{"compound": "reaction Ru(C6H6)(chd)* + O* → Ru(cyclo[CCHCHCHCHCH])(chd)* + OH* on Ru(10-15) precovered with 5.9 O per nm²", "system": "1.69 nm² cell, chd: 1,3-cyclohexadiene", "method": "optB88-vdW//rev-vdW-DF2", "remark": "the same calculation in rev-vdW-DF2 missed its lab check on clean surfaces' barriers; the layer rearranges into a higher form than its reference, and a lower one may exist; an adsorbate's ring lies on the surface, and has nearly left its metal; the search may have missed a lower arrangement of the layer", "Ea relative to separately adsorbed reactants [eV]": 1.35}
{"compound": "step MoBr4* + Si* → MoBr3* + SiBr* on Mo(110) with a preadsorbed Si coverage of 10.7 nm⁻²", "system": "1.12 nm² cell", "method": "optB88-vdW//rev-vdW-DF2", "remark": "the same calculation in rev-vdW-DF2 missed its lab check on clean surfaces' barriers; an adsorbed state may be short-lived", "Ea relative to separately adsorbed reactants [eV]": 0.35}